DFT results

[ωB97X-D3(BJ)] reactant complex of the gas-phase reaction HfCpCl3 + cyclo[NHSiH2NHSiH2] → Hf(NHSiH2NHSiH2Cl)CpCl2, singlet; second reactant: a molecular model of a silazane ring of two Si; surface modeled: silicon nitride: Hf–Cl distance (bond broken in the reaction) = 2.43 Å, MBO(Hf–Cl) for the bond broken during the reaction = 0.93, Si–N distance (bond broken in the reaction) = 1.79 Å, MBO(Si–N) for the bond broken during the reaction = 0.89, Hf–N distance (bond formed in the reaction) = 2.33 Å, Mayer bond order of the Hf–N bond formed in the reaction = 0.43
[ωB97X-D3(BJ)] the gas-phase reaction HfCl4 + Si(O)(OSiH3)2 → Hf(OSiCl(OSiH3)2)Cl3, second reactant: a molecular model of a silanone, which is an Si=O; surface modeled: silica: d(Hf-Cl) for the reacting bond of reactant 1 = 2.31 Å, Mayer bond index for the Hf-Cl bond that reacts in the first reactant = 1.17, Hirshfeld partial charge on the Hf atom of the first reactant = 0.66 e
[ωB97X-D3(BJ)] gaseous HfCl3(acac)⁺, doublet, cation of: (acetylacetonato)trichlorohafnium: distance between the central Hf atom and a coordinating Cl atom = 2.305 Å, shortest central atom–ligand distance d(Hf–O) = 2.189 Å, longest Hf–O distance from the central atom to a ligand = 2.262 Å, smallest angle subtended at hafnium by two bonded chlorine atoms = 103 °, maximum bond angle θ(Cl-Hf-Cl) = 116 °, smallest angle subtended at hafnium by its chlorine and oxygen neighbours = 86 °
[ωB97X-D3(BJ)] gas-phase reaction Hf(CH3)2Cp2 + SiCl(OSiH3)3 → Hf(CH3)Cp2Cl + Si(CH3)(OSiH3)3, second reactant: a molecular model of a chloride; surface modeled: silica: d(Hf–Cl) of the new bond in the first product = 2.41 Å, Mayer's bond order for the new hafnium-chlorine bond in the first-listed product = 1.02, first product's Hirshfeld charge on hafnium = 0.52 e, r(Si–C) for the bond formed in the second product = 1.84 Å, Mayer bond order of the new Si-C bond in the second product = 1.22, Hirshfeld charge of the reaction-site Si atom in the second product = 0.57 e
[ωB97X-D3(BJ)] gas-phase reaction HfCl4 + SiF(OH)(OSiH3)2 → Hf(OSiF(OSiH3)2)Cl3 + HCl, second reactant: a molecular model of a silanol beside a fluoride; surface modeled: silica: d(Hf-Cl) for the reacting bond of reactant 1 = 2.31 Å, Mayer bond index for the Hf-Cl bond that reacts in the first reactant = 1.17, Hirshfeld partial charge on the Hf atom of the first reactant = 0.66 e, second reactant's reacting H–O bond length = 0.96 Å, Mayer bond order (MBO) of the reactive H–O bond in the second reactant = 0.93
[ωB97X-D3(BJ)] formation of Hf(SiH2Cl)Cl3 from HfCl4 and SiH2 via gas-phase insertion: d(Hf-Cl) for the reacting bond of reactant 1 = 2.31 Å, Mayer bond index for the Hf-Cl bond that reacts in the first reactant = 1.17, Hirshfeld partial charge on the Hf atom of the first reactant = 0.66 e
[ωB97X-D3(BJ)] gas-phase formation of HfClI3 and Al(CH3)2I from HfI4 and Al(CH3)2Cl via ligand exchange: d(Hf–Cl) of the new bond in the first product = 2.31 Å, Mayer's bond order for the new hafnium-chlorine bond in the first-listed product = 1.20, first product's Hirshfeld charge on hafnium = 0.45 e, r(Al–I) for the bond formed in the second product = 2.47 Å, Mayer bond order of the new Al-I bond in the second product = 1.13, charge on the aluminum centre in the second product by Hirshfeld partitioning = 0.53 e
[ωB97X-D3(BJ)] gas-phase reaction HfCl4 + SiH3OSiOSiH3 → Hf(SiCl(OSiH3)2)Cl3, second reactant: a molecular model of a twofold Si, which is a silylene; surface modeled: silica: d(Hf-Cl) for the reacting bond of reactant 1 = 2.31 Å, Mayer bond index for the Hf-Cl bond that reacts in the first reactant = 1.17, Hirshfeld partial charge on the Hf atom of the first reactant = 0.66 e
[ωB97X-D3(BJ)] the reactant complex of the gas-phase reaction HfCl4 + Si(NH2)3 → HfCl3 + SiCl(NH2)3, doublet; second reactant: a molecular model of a K centre, which is a threefold Si with an unpaired electron; surface modeled: silicon nitride: Hf–Cl distance (bond broken in the reaction) = 2.43 Å, MBO(Hf–Cl) for the bond broken during the reaction = 0.91, Si–Cl distance (bond formed in the reaction) = 3.35 Å, Mayer bond order of the Si–Cl bond formed in the reaction = 0.03
[ωB97X-D3(BJ)] gas-phase reaction HfCp2Cl2 + SiH3NHSiH3 → Hf(N(SiH3)2)Cp2Cl + HCl, second reactant: a molecular model of an imide bridge; surface modeled: silicon nitride: d(Hf-Cl) for the reacting bond of reactant 1 = 2.41 Å, Mayer bond index for the Hf-Cl bond that reacts in the first reactant = 1.03, Hirshfeld partial charge on the Hf atom of the first reactant = 0.51 e, second reactant's reacting H–N bond length = 1.01 Å, Mayer bond order (MBO) of the reactive H–N bond in the second reactant = 0.91
[ωB97X-D3(BJ)] gas-phase formation of HfClF3 and SiH2ClF from HfF4 and SiH2Cl2 via ligand exchange: d(Hf–Cl) of the new bond in the first product = 2.34 Å, Mayer's bond order for the new hafnium-chlorine bond in the first-listed product = 1.08, first product's Hirshfeld charge on hafnium = 0.96 e, r(Si–F) for the bond formed in the second product = 1.59 Å, Mayer bond order of the new Si-F bond in the second product = 1.11, charge on the silicon centre in the second product by Hirshfeld partitioning = 0.44 e
[ωB97X-D3(BJ)] transition state (TS) of HfCl4(g) + Si(NH2)4(g) → Hf(NH2)Cl3(g) + SiCl(NH2)3(g), singlet path; second reactant: a molecular model of an amino group; surface modeled: silicon nitride (remark: another of the model's groups binds in the highest saddle, which may lie too low): breaking Hf–Cl bond length = 3.50 Å, Mayer bond order (MBO) of the Hf–Cl bond being broken = 0.11, breaking Si–N bond length = 1.81 Å, Mayer bond order (MBO) of the Si–N bond being broken = 0.92, distance between the Hf and N atoms of the bond being made = 2.27 Å, BO_Mayer(Hf–N) of the forming bond = 0.59
[ωB97X-D3(BJ)] gaseous HfCl(NMe2)3⁻, doublet, anion of: chlorotris(dimethylamido)hafnium (remark: the ion is at best metastable): Hf–Cl separation = 2.531 Å, shortest central atom–ligand distance d(Hf–N) = 2.076 Å, longest Hf–N distance from the central atom to a ligand = 2.112 Å, smallest angle subtended at hafnium by its chlorine and nitrogen neighbours = 94 °, maximum bond angle θ(Cl-Hf-N) = 159 °, smallest angle subtended at hafnium by two bonded nitrogen atoms = 94 °
[ωB97X-D3(BJ)] gas-phase reaction HfI4 + SiCl(OSiH3)3 → HfClI3 + SiI(OSiH3)3, second reactant: a molecular model of a chloride; surface modeled: silica: d(Hf–Cl) of the new bond in the first product = 2.31 Å, Mayer's bond order for the new hafnium-chlorine bond in the first-listed product = 1.20, first product's Hirshfeld charge on hafnium = 0.45 e, r(Si–I) for the bond formed in the second product = 2.43 Å, Mayer bond order of the new Si-I bond in the second product = 1.07, Hirshfeld charge of the reaction-site Si atom in the second product = 0.53 e
[ωB97X-D3(BJ)] gas-phase formation of HfHCl3 and SiCl(CH3)3 from HfCl4 and SiH(CH3)3 via ligand exchange: d(Hf-Cl) for the reacting bond of reactant 1 = 2.31 Å, Mayer bond index for the Hf-Cl bond that reacts in the first reactant = 1.17, Hirshfeld partial charge on the Hf atom of the first reactant = 0.66 e, second reactant's reacting Si–H bond length = 1.49 Å, Mayer bond order (MBO) of the reactive Si–H bond in the second reactant = 0.94, q_Hirshfeld(Si) in reactant 2 = 0.36 e
[ωB97X-D3(BJ)] transition state of the gas-phase reaction HfCpCl3 + Si(OH)3(Si(OH)3) → Hf(Si(OH)3)CpCl2 + SiCl(OH)3, singlet path; second reactant: a molecular model of an oxygen vacancy, which is an Si-Si bond; surface modeled: silica (remark: another of the model's groups binds in the highest saddle, which may lie too low): breaking Hf–Cl bond length = 4.08 Å, Mayer bond order (MBO) of the Hf–Cl bond being broken = 0.06, length of the breaking Si–Si bond = 2.37 Å, MBO(Si–Si) for the bond being broken = 0.88, distance between the Hf and Si atoms of the bond being made = 3.13 Å, BO_Mayer(Hf–Si) of the forming bond = 0.04
[ωB97X-D3(BJ)] the gas-phase protolysis HfCl4 + HCOOH → Hf(HCOO)Cl3 + HCl: d(Hf-Cl) for the reacting bond of reactant 1 = 2.31 Å, Mayer bond index for the Hf-Cl bond that reacts in the first reactant = 1.17, Hirshfeld partial charge on the Hf atom of the first reactant = 0.66 e, second reactant's reacting H–O bond length = 0.97 Å, Mayer bond order (MBO) of the reactive H–O bond in the second reactant = 0.95
[ωB97X-D3(BJ)] transition state (TS) of HfCl4(g) + SiH3OH(g) → Hf(OSiH3)Cl3(g) + HCl(g), singlet path; second reactant: a molecular model of a lone silanol, in its smallest model; surface modeled: silica: breaking Hf–Cl bond length = 2.71 Å, Mayer bond order (MBO) of the Hf–Cl bond being broken = 0.45, breaking H–O bond length = 1.37 Å, Mayer bond order (MBO) of the H–O bond being broken = 0.23, distance between the Hf and O atoms of the bond being made = 2.03 Å, BO_Mayer(Hf–O) of the forming bond = 0.77
[ωB97X-D3(BJ)] gaseous HfCl3(OPh)⁻, doublet, anion of: trichloro(phenoxo)hafnium: distance between the central Hf atom and a coordinating Cl atom = 2.428 Å, Hf–O separation = 1.983 Å, smallest angle subtended at hafnium by two bonded chlorine atoms = 94 °, maximum bond angle θ(Cl-Hf-Cl) = 146 °, smallest angle subtended at hafnium by its chlorine and oxygen neighbours = 94 °, maximum bond angle θ(Cl-Hf-O) = 146 °
[ωB97X-D3(BJ)] gaseous HfCl2(NH2)⁺, singlet, cation of: amidodichlorohafnium: distance between the central Hf atom and a coordinating Cl atom = 2.274 Å, Hf–N separation = 1.954 Å, Cl–Hf–Cl angle = 118 °, bond angle ∠(Cl–Hf–N) = 110 °
[ωB97X-D3(BJ)] reactant complex of the gas-phase reaction HfCpCl3 + Si(OH)2(OSiH3)2 → Hf(OSi(OH)(OSiH3)2)CpCl2 + HCl, singlet; second reactant: a molecular model of a geminal silanol; surface modeled: silica: Hf–Cl distance (bond broken in the reaction) = 2.43 Å, MBO(Hf–Cl) for the bond broken during the reaction = 0.92, H–O distance (bond broken in the reaction) = 0.97 Å, MBO(H–O) for the bond broken during the reaction = 0.87, Hf–O distance (bond formed in the reaction) = 2.30 Å, Mayer bond order of the Hf–O bond formed in the reaction = 0.37
[ωB97X-D3(BJ)] gas-phase reaction HfCl4 + HOSiH2OSiH2OH → Hf(OSiH2OSiH2OH)Cl3 + HCl, second reactant: a molecular model of a pair of neighbouring silanols; surface modeled: silica: d(Hf-Cl) for the reacting bond of reactant 1 = 2.31 Å, Mayer bond index for the Hf-Cl bond that reacts in the first reactant = 1.17, Hirshfeld partial charge on the Hf atom of the first reactant = 0.66 e, second reactant's reacting H–O bond length = 0.97 Å, Mayer bond order (MBO) of the reactive H–O bond in the second reactant = 0.93
[ωB97X-D3(BJ)] transition state of the gas-phase reaction HfCp2Cl2 + Si(OH)3(Si(OH)3) → Hf(Si(OH)3)Cp2Cl + SiCl(OH)3, singlet path; second reactant: a molecular model of an oxygen vacancy, which is an Si-Si bond; surface modeled: silica (remark: another of the model's groups binds in the highest saddle, which may lie too low): breaking Hf–Cl bond length = 4.57 Å, Mayer bond order (MBO) of the Hf–Cl bond being broken = 0.00, length of the breaking Si–Si bond = 2.87 Å, MBO(Si–Si) for the bond being broken = 0.41, distance between the Hf and Si atoms of the bond being made = 3.28 Å, BO_Mayer(Hf–Si) of the forming bond = 0.19
[ωB97X-D3(BJ)] the reactant complex of the gas-phase reaction HfCl4 + cyclo[OSiH2OSiH2OSiH2OSiH2] → Hf(OSiH2OSiH2OSiH2OSiH2Cl)Cl3, singlet; second reactant: a molecular model of a siloxane ring of four Si; surface modeled: silica: Hf–Cl distance (bond broken in the reaction) = 2.34 Å, MBO(Hf–Cl) for the bond broken during the reaction = 1.08, Si–O distance (bond broken in the reaction) = 1.70 Å, MBO(Si–O) for the bond broken during the reaction = 0.89, Hf–O distance (bond formed in the reaction) = 2.32 Å, Mayer bond order of the Hf–O bond formed in the reaction = 0.29
[ωB97X-D3(BJ)] reactant complex of the gas-phase reaction HfCp2Cl2 + SiH(OSiH3)3 → HfHCp2Cl + SiCl(OSiH3)3, singlet; second reactant: a molecular model of a hydride; surface modeled: silica: Hf–Cl distance (bond broken in the reaction) = 2.42 Å, MBO(Hf–Cl) for the bond broken during the reaction = 0.91, Si–H distance (bond broken in the reaction) = 1.47 Å, MBO(Si–H) for the bond broken during the reaction = 0.95, Hf–H distance (bond formed in the reaction) = 3.71 Å, Mayer bond order of the Hf–H bond formed in the reaction = 0.00
[ωB97X-D3(BJ)] transition state of the gas-phase reaction HfCl4 + SiH3OSiOSiH3 → Hf(SiCl(OSiH3)2)Cl3, singlet path, step 2 of 2; second reactant: a molecular model of a twofold Si, which is a silylene; surface modeled: silica: Hf–Cl distance (bond broken in the reaction) = 3.47 Å, MBO(Hf–Cl) for the bond broken during the reaction = 0.11, Hf–Si distance (bond formed in the reaction) = 2.67 Å, Mayer bond order of the Hf–Si bond formed in the reaction = 0.90, Si–Cl distance (bond formed in the reaction) = 2.10 Å, Mayer bond order of the Si–Cl bond formed in the reaction = 1.05
[ωB97X-D3(BJ)] gaseous HfCl2(OMe)⁺, singlet, cation of: dichloro(methoxo)hafnium: distance between the central Hf atom and a coordinating Cl atom = 2.279 Å, Hf–O separation = 1.833 Å, Cl–Hf–Cl angle = 113 °, bond angle ∠(Cl–Hf–O) = 111 °
[PBE0-D3(BJ)] gaseous HfCl4(SMe2): Hf-L bond length (L bound through Cl) = 2.329 Å, Hf-L bond length (L bound through S) = 2.782 Å, partial charge on the central Hf from IAO population analysis = 1.17 e, Bader partial charge on the Hf centre = 2.44 e
[ωB97X-D3(BJ)] gas-phase reaction HfCp2Cl2 + cyclo[OSiH2OSiH2] → Hf(OSiH2OSiH2Cl)Cp2Cl, second reactant: a molecular model of a siloxane ring of two Si; surface modeled: silica: d(Hf-Cl) for the reacting bond of reactant 1 = 2.41 Å, Mayer bond index for the Hf-Cl bond that reacts in the first reactant = 1.03, Hirshfeld partial charge on the Hf atom of the first reactant = 0.51 e, second reactant's reacting Si–O bond length = 1.68 Å, Mayer bond order (MBO) of the reactive Si–O bond in the second reactant = 1.06, Hirshfeld charge of the reacting Si atom in the second reactant = 0.5 e
[ωB97X-D3(BJ)] gaseous HfCl2(NH2)2⁻, doublet, anion of: diamidodichlorohafnium: distance between the central Hf atom and a coordinating Cl atom = 2.488 Å, distance between the central Hf atom and a coordinating N atom = 2.083 Å, Cl–Hf–Cl angle = 96 °, smallest angle subtended at hafnium by its chlorine and nitrogen neighbours = 90 °, maximum bond angle θ(Cl-Hf-N) = 159 °, N–Hf–N angle = 91 °
[ωB97X-D3(BJ)] gaseous HfCl(OH)⁻, doublet, anion of: chloro(hydroxo)hafnium: Hf–Cl separation = 2.454 Å, Hf–O separation = 1.958 Å, bond angle ∠(Cl–Hf–O) = 179 °
[ωB97X-D3(BJ)] gas-phase reaction HfCl4 + Si(OH)(CH3)(OSiH3)2 → Hf(OSi(CH3)(OSiH3)2)Cl3 + HCl, second reactant: a molecular model of a silanol beside a methyl; surface modeled: a low-k organosilicate: d(Hf-Cl) for the reacting bond of reactant 1 = 2.31 Å, Mayer bond index for the Hf-Cl bond that reacts in the first reactant = 1.17, Hirshfeld partial charge on the Hf atom of the first reactant = 0.66 e, second reactant's reacting H–O bond length = 0.96 Å, Mayer bond order (MBO) of the reactive H–O bond in the second reactant = 0.93